Computed values

GLLB-SC run on ordered Ba0.25Sr0.5Ca0.25Se (space group Cmmm), +1.5% (010) biaxial strain, out-of-plane dimension fixed finished: theoretical bandgap energy = 4.2 eV
mBEEF run on silver bismuth telluride Ag3BiTe4 (space group I4/mmm) (remark: doubtful: it includes the strain energy of another functional's geometry) finished: formation energy = 0.0 eV per atom
TPSS run on ordered Sc0.5In0.5N (space group Pmmn) finished: formation energy = -0.9 eV per atom
SevenNet-0 (machine-learned potential) run on AlPO2S2 (space group P1) finished: VRH shear modulus G = 16.59 GPa, isotropic Young's modulus in the Voigt–Reuss–Hill (VRH) scheme = 39.90 GPa, Voigt-Reuss-Hill Poisson ratio ν_VRH = 0.203, longitudinal sound speed in the polycrystalline material = 4.548 km/s, transverse wave speed c_T in a polycrystalline solid = 2.777 km/s, θ_D from the mean sound velocity = 337.3 K
HISS run on ruthenium germanide Ru5Ge (space group P2/m), +1% strain applied along the [010] axis finished: theoretical bandgap energy = 0.0 eV
DSH run on PS2 (space group C2) finished: theoretical bandgap energy = 3.1 eV
HSE06+D3 run on IBrCl2 (space group P-1), pressurized to 8 GPa finished: theoretical E_g^dir = 2.308 eV
r2SCAN meta-GGA run on magnesium copper phosphide MgCuP (space group P4/nmm) finished: average electron effective mass = 0.47 m_e